Computed values

1. Li₁₆Zn₈Ge₈O₃₃ (P1): r2SCAN hole self-trapping energy 1.14 eV, depth of the self-trapped hole's level 2.43 eV